We ran DFT-r2SCAN on Ir2MoTa (P4/mmm, no. 123) and found that its a is 3.965 Å and its unit-cell edge length c is 3.885 Å.